According to PBE+U, Bi2CrNiO6 in C2/c has a net magnetization of 0.4 μB/atom.